{"formula": "SrCaW2S6", "sg": "P4/mmm", "xc": "MS2", "remark": "doubtful", "N(E) within ~0.2 eV of E_F [states/eV per atom]": 0.306}
{"formula": "B2 RuAl", "sg": "Pm-3m", "case": "-1.2% biaxial strain in the (001) plane", "xc": "r²SCAN", "N(E) within ~0.2 eV of E_F [states/eV per atom]": 0.738, "⟨v_F⟩ [10⁵ m/s]": 5.877, "elastic strain energy [meV atom⁻¹]": 4.650, "average in-plane stress (tensile positive) [GPa]": -4.477}
{"formula": "LaTi2Ga2Sb", "sg": "P4mm", "case": "at 2 GPa", "xc": "DFT-LDA", "N(E) within ~0.2 eV of E_F [states/eV per atom]": 0.863}
{"formula": "ordered NbAs₀.₅P₀.₅", "sg": "Imm2, orthorhombic", "case": "+0.8% equibiaxial strain in (001)", "xc": "TPSS", "remark": "doubtful", "N(E) within ~0.2 eV of E_F [states/eV per atom]": 0.164, "⟨v_F⟩ [10⁵ m/s]": 3.186}
{"formula": "ZrZn3", "sg": "Fm-3m", "xc": "GGA-PBEsol", "N(E) within ~0.2 eV of E_F [states/eV per atom]": 0.331, "⟨v_F⟩ [10⁵ m/s]": 5.133}
{"formula": "ordered Ge₀.₇₅Sn₀.₂₅", "sg": "Fm-3m, cubic", "xc": "rSCAN", "N(E) within ~0.2 eV of E_F [states/eV per atom]": 0.568, "⟨v_F⟩ [10⁵ m/s]": 11.40}
{"formula": "Sc2V", "sg": "P-6m2", "xc": "GGA-PBE", "N(E) within ~0.2 eV of E_F [states/eV per atom]": 1.058, "⟨v_F⟩ [10⁵ m/s]": 2.638, "spin polarisation of the electronic states near the Fermi level [%]": -45.09, "maximum site-projected spin moment [μB]": 0.999}
{"formula": "In3Te2S", "sg": "P-3m1", "xc": "DFT-LDA", "N(E) within ~0.2 eV of E_F [states/eV per atom]": 0.460}